First-principles data

Task: estimate the LDA result for IrMoO6 (P4/mnc, no. 128).
Answer: density of states within about 0.4 eV of the Fermi level 0.417 states/eV per atom

Task: estimate the DD-r2SCANH result for IrAsTe (P213).
Answer: calculated widest gap near the Fermi level 1.349 eV and calculated gap between filled and empty levels 1.349 eV

Task: estimate the GGA-PBEsol result for Sc3RhNi2Ge3 (Amm2).
Answer: density of states within about 0.4 eV of the Fermi level 0.528 states/eV per atom

Q: What does PBEsol+DMFT give for NbWMn4 (P-3m1)?
A: The calculated band gap is 0.00 eV.